Calculated properties

formula	symmetry	method	electron effective mass [m_e]
KScSiO4	P63	DFT (r2SCAN)	0.55